Computed values

We ran SG4 on Zr₅Si₄ in R-3m (+2.25% biaxial strain in the (0001) plane, other dimensions held) and found that its D(E) averaged from about 0.2 eV below to about 0.2 eV above EF is 0.375 states/eV per atom and its half-trace of the in-plane stress tensor (compression negative) is 5.194 GPa. When Ge₂SnC₂ in C2/m is calculated with SOGGA (remark: doubtful: the k-mesh, or the interpolation on it, may be too coarse), the D(E) averaged from about 0.2 eV below to about 0.2 eV above EF is 0.246 states/eV per atom. When EuZnSbF in P4/nmm (+1.5% shear strain between [001] and [100]) is calculated with DFT-PBEsol, the D(E) averaged from about 0.2 eV below to about 0.2 eV above EF is 2.172 states/eV per atom, the spin polarisation of the electronic states near the Fermi level is 98.70 %, the maximum site-projected spin moment is 6.614 μB, the energy relative to the unstrained structure is 0.265 meV atom⁻¹ and the shear component of the stress tensor is 0.298 GPa. We ran DFT (LDA) on CdZn₂STe₂ in C222 (+2% biaxial strain in the (001) plane) and found that its D(E) averaged from about 0.2 eV below to about 0.2 eV above EF is 0.031 states/eV per atom, its energy relative to the unstrained structure is 4.807 meV atom⁻¹ and its half-trace of the in-plane stress tensor (compression negative) is 1.579 GPa. When V₃C₂ in Cmcm is calculated with HISS, the D(E) averaged from about 0.2 eV below to about 0.2 eV above EF is 0.275 states/eV per atom. When Ti3Cr2C2N3 in I4mm is calculated with MS1, the D(E) averaged from about 0.2 eV below to about 0.2 eV above EF is 0.228 states/eV per atom, the spin polarisation of the electronic states near the Fermi level is 7.44 % and the maximum site-projected spin moment is 2.659 μB. We ran SOGGA on MgIrRhAl in F-43m (+2% biaxial strain in the (001) plane) and found that its D(E) averaged from about 0.2 eV below to about 0.2 eV above EF is 0.280 states/eV per atom, its mean magnitude of the group velocity on the Fermi surface is 8.841 10⁵ m/s, its energy relative to the unstrained structure is 11.50 meV atom⁻¹ and its half-trace of the in-plane stress tensor (compression negative) is 6.691 GPa. We ran HSE12s on KHg₄Bi₃ in P4/mmm and found that its D(E) averaged from about 0.2 eV below to about 0.2 eV above EF is 0.309 states/eV per atom.